dehydrated amorphous SiO₂ with 1.4 free OH groups per nm² and strained, exposed Si atoms, reaction [C6H5N]H* + HfCl4 → [C6H5N]HfCl3* + HCl at a full inhibitor layer of aniline (bound by aniline → C6H6N* + H*; 1.4 per nm²), less one molecule per cell,, 1.45 nm² periodic slab, gas held at 10 Pa
functional: transition-state theory on rev-vdW-DF2//r²SCAN+rVV10
remark: not checked against measurements; an unconfirmed saddle; one patch of a glass that a learned potential made; the slab has a lower form; with estimated vibrations
log10 of the net rate per site in s⁻¹, ignoring competing reactions (150 °C): -8.1
log10 of the net rate per site in s⁻¹, ignoring competing reactions (250 °C): -6.3
log10 of the net rate per site in s⁻¹, ignoring competing reactions (350 °C): -5.4

a-Al₂O₃ (7.2 OH/nm²), reaction O-H* + Hf(NMe2)4 → O-Hf(NMe2)3* + HNMe2 (Hf(NMe2)4 = tetrakis(dimethylamido)hafnium) at a full inhibitor layer of aniline (bound by aniline + OH* → C6H6N* + H2O; 4.5 per nm²), 1.11 nm² periodic slab, gas held at 10 Pa
functional: transition-state theory on rev-vdW-DF2//r²SCAN+rVV10
remark: not checked against measurements; from a constrained structure, not a true saddle; one patch of a glass that a learned potential made; the final products' energy is unknown; the slab has a lower form; with estimated vibrations
log10 of the net rate per site in s⁻¹, ignoring competing reactions (150 °C): -123.0
log10 of the net rate per site in s⁻¹, ignoring competing reactions (250 °C): -100.6
log10 of the net rate per site in s⁻¹, ignoring competing reactions (350 °C): -85.3

amorphous Si3N4 with 4.3 NH2 and 4.3 NH per nm², reaction N-H* + SiMe2(tBu)(NMe2) → N-SiMe2(tBu)* + HNMe2 (SiMe2(tBu)(NMe2) = (tert-butyl)(dimethylamino)dimethylsilane), 1.16 nm² cell, gas at 10 Pa
functional: transition-state theory on HSE06-D3(BJ)//r²SCAN+rVV10
remark: r2SCAN+rVV10 missed its lab check on sticking probabilities; its edge-sharing tetrahedra may be unusually reactive; one patch of a glass that a learned potential made; the slab has a lower form
log10 of the net rate per site in s⁻¹, ignoring competing reactions (150 °C): -13.8
log10 of the net rate per site in s⁻¹, ignoring competing reactions (250 °C): -11.8
log10 of the net rate per site in s⁻¹, ignoring competing reactions (350 °C): -10.5
log10 of the net rate per site in s⁻¹, ignoring competing reactions (450 °C): -9.4